DFT results

| Compound | Case | Theory | Remark | Result |
|---|---|---|---|---|
| Ti in place of W at the coincidence heterointerface of tetragonal WSi2(110) and Si-terminated zinc-blende (3C) SiC(111) | Γ = 1/0.71 atoms/nm², 4:9 interface supercell, twisted by 0.2°, SiC lattice strained -1.7% and -2.5% | r2SCAN | not checked against measurements; an idealized interface, with no sites tried inside the SiC | segregation energy at the most stable site, relative to a substitutional site in bulk WSi2 (negative = favorable segregation) -0.38 eV |
| Cu substituting for Si at the coincidence interface of tetragonal WSi2(110) with Ti-terminated TiN(111) | substituting on the most open Si site, one solute atom per 0.71 nm², matched at 4:9 surface cells, rotated by 0.2°, TiN strained by 1.2% and 0.4% | r2SCAN | not checked against measurements; an idealized interface, with no sites tried inside the TiN | energy change on moving the solute from a substitutional site in bulk WSi2 to the segregation site 0.19 eV |
| boron substituted for silicon at the (103)[010] symmetrical tilt grain boundary in C11b-structured WSi2 | solute coverage of one atom per 1.00 nm² | PBEsol | not checked against measurements | segregation energy at the most stable site, relative to a substitutional site in bulk WSi2 (negative = favorable segregation) -0.21 eV |